Computed values

Task: estimate the r2SCAN result for AuAsO₄ in C2/c (remark: doubtful: two programs disagree under PBEsol).
Answer: mean bond length between the As site and its 4 nearest neighbours 1.702 Å